First-principles data

DFT-r2SCAN run on Rh₄Mg₈Sr [I4/mmm] finished: ⟨V_Bader⟩(Sr) = 19.4 Å³, ⟨V_Bader⟩(Mg) = 8.2 Å³, ⟨V_Bader⟩(Rh) = 40.1 Å³
r2SCAN+rVV10 run on CdBr₂·2H₂O [C2/m] finished: ⟨V_Bader⟩(Cd) = 15.8 Å³, ⟨V_Bader⟩(O) = 19.5 Å³, ⟨V_Bader⟩(H) = 2.4 Å³, ⟨V_Bader⟩(Br) = 36.7 Å³
r2SCAN+rVV10 run on AuLi₄I₅ [R3m] finished: ⟨V_Bader⟩(Li) = 4.1 Å³, ⟨V_Bader⟩(Au) = 29.5 Å³, ⟨V_Bader⟩(I) = 55.0 Å³
DFT-r2SCAN run on Cu₂Pt₂La₃Ge₄ [Immm] finished: ⟨V_Bader⟩(La) = 22.4 Å³, ⟨V_Bader⟩(Pt) = 21.2 Å³, ⟨V_Bader⟩(Cu) = 18.6 Å³, ⟨V_Bader⟩(Ge) = 20.6 Å³
DFT-r2SCAN run on AlFeCo₂ [P4/mmm] finished: ⟨V_Bader⟩(Co) = 14.7 Å³, ⟨V_Bader⟩(Fe) = 10.9 Å³, ⟨V_Bader⟩(Al) = 5.2 Å³
DFT-r2SCAN run on RbBeCmF6 [P21/m] finished: ⟨V_Bader⟩(Rb) = 25.0 Å³, ⟨V_Bader⟩(Be) = 1.3 Å³, average QTAIM atomic volume of Cm = 16.3 Å³, ⟨V_Bader⟩(F) = 14.9 Å³
DFT-r2SCAN run on Rh₅HfSi [P4/mmm] finished: ⟨V_Bader⟩(Hf) = 11.8 Å³, ⟨V_Bader⟩(Rh) = 16.5 Å³, ⟨V_Bader⟩(Si) = 9.2 Å³
DFT-r2SCAN run on Zr4InSn [P4/mcc] finished: ⟨V_Bader⟩(Zr) = 20.6 Å³, ⟨V_Bader⟩(In) = 27.2 Å³, ⟨V_Bader⟩(Sn) = 28.0 Å³
r2SCAN+U run on CrGaTeO₆ [P4₂nm] finished: ⟨V_Bader⟩(Ga) = 6.9 Å³, ⟨V_Bader⟩(Cr) = 7.7 Å³, ⟨V_Bader⟩(Te) = 8.5 Å³, ⟨V_Bader⟩(O) = 11.8 Å³
DFT-r2SCAN run on GaNi₆Y₂ [C2/m] finished: ⟨V_Bader⟩(Y) = 14.3 Å³, ⟨V_Bader⟩(Ni) = 14.4 Å³, ⟨V_Bader⟩(Ga) = 14.9 Å³
DFT-r2SCAN run on tetragonal RuTa finished: ⟨V_Bader⟩(Ta) = 13.5 Å³, ⟨V_Bader⟩(Ru) = 18.0 Å³
DFT-r2SCAN run on TiHfSc₂P₄ [P2/m] finished: ⟨V_Bader⟩(Sc) = 10.4 Å³, ⟨V_Bader⟩(Hf) = 12.9 Å³, ⟨V_Bader⟩(Ti) = 10.1 Å³, ⟨V_Bader⟩(P) = 24.3 Å³
DFT-r2SCAN run on Fe₂Mo₄Si₅ [Ibam] finished: ⟨V_Bader⟩(Mo) = 14.5 Å³, ⟨V_Bader⟩(Fe) = 10.8 Å³, ⟨V_Bader⟩(Si) = 13.1 Å³
r2SCAN+U run on Mo₆Fe₆LaSr₁₁O₃₆ [P1] finished: ⟨V_Bader⟩(Sr) = 15.7 Å³, ⟨V_Bader⟩(La) = 17.6 Å³, ⟨V_Bader⟩(Fe) = 7.4 Å³, ⟨V_Bader⟩(Mo) = 9.2 Å³, ⟨V_Bader⟩(O) = 12.6 Å³
DFT-r2SCAN run on Ga₂Pt₄HfSc [P-6m2] finished: ⟨V_Bader⟩(Sc) = 10.3 Å³, ⟨V_Bader⟩(Hf) = 13.1 Å³, ⟨V_Bader⟩(Pt) = 21.7 Å³, ⟨V_Bader⟩(Ga) = 12.9 Å³
DFT-r2SCAN run on Ag₃Ba₅ [I4/mcm] finished: ⟨V_Bader⟩(Ba) = 38.4 Å³, ⟨V_Bader⟩(Ag) = 46.0 Å³